First-principles data

## rhombohedral RbIrS₂ [R3̄m, rhombohedral]
PET-OMAD-S (machine-learned potential) results
lowest zone-center optical phonon frequency (negative if imaginary): 78.96 cm⁻¹
mean phonon thermal conductivity κph at a temperature of 300 K: 7.210 W/mK
κL perpendicular to c at 300 K: 9.690 W/mK
c-axis component of the lattice thermal conductivity tensor at 300 K: 2.250 W/mK
average lattice thermal conductivity of the isotopically pure crystal at 300 K: 7.317 W/mK

## Zr3Pd2Zn [P4mm]
DFT-PBEsol results
second-order elastic constant C33: 166.5 GPa
second-order elastic constant C44: 63.87 GPa
orientationally averaged unscreened plasma frequency: 3.337 eV
ħω_p,ab: 3.763 eV
Drude plasma frequency for light polarized along c: 2.256 eV
orientation-averaged ρλ product: 14.43 10⁻¹⁶ Ω m²

## Nb2VMn [Fm-3m]
DFT-PBEsol results
incompressibility: 212 GPa

## Mn2FeSi [P4/mmm]
PBEsol+SOC results
net spin moment: 0.8 μB per atom

## rhombohedral ScZnAlO₄ [R3m, rhombohedral], -2.4% uniaxial strain parallel to [0001]
PBE0 results
theoretical direct gap Eg,dir: 5.911 eV

## rhombohedral MnHfCl₆ [R3̄, rhombohedral]
r²SCAN+rVV10 results
heat of formation: -2.0 eV per atom

## tetragonal MgYCu₂ [P4/mmm, tetragonal], constrained to the MgScCu₂ lattice
PBEsol+SOC results
N(E) within ~0.2 eV of EF: 0.547 states/eV per atom

## CdHgZn2S4 [R3m]
DFT-PBEsol results
heat of formation: -0.6 eV per atom

## monoclinic C₆Br₄O₆Ru₂ [C2/m, monoclinic], at 1 GPa
HSE06+D3(BJ) results
mean atomic volume: 18 A^3/atom

## tetragonal Ti₄AlGe [I422, tetragonal]
DFT-r2SCAN results
theoretical E_gap: 0.0 eV

## cubic Ba₂LuAuO₆ [Fm3̄m, cubic]
HISS results
theoretical E_gap: 3.9 eV

## Hf3CO2 [Immm], +2% biaxial strain in the (001) plane, other dimensions held
HISS+SOC results
theoretical E_gap: 0.0 eV

## orthorhombic PdPtSe₂ [Pmmm, orthorhombic]
DFT-HSE06 results
remark: doubtful: it includes the strain energy of another functional's geometry
heat of formation: -0.5 eV per atom

## Li2MgCdBiSb [Pmm2], +5.4% shear strain between [001] and [100]
DFT-PBEsol results
remark: without LO-TO splitting
highest Γ-point phonon frequency: 310 cm⁻¹

## orthorhombic Sc₄CuRuAg₄ [Cmmm, orthorhombic]
DFT-HSE06 results
incompressibility: 101 GPa

## triclinic SiAsS [P1̄, triclinic]
r²SCAN+D3(BJ) results
harmonic mean of the directional hole effective masses: 1.282 m0